Computed values

[DFT (PBEsol)] Rb4IrAuC4 (P-3m1) (remark: doubtful): hole effective mass m_h* harmonically averaged over directions = 0.541 mₑ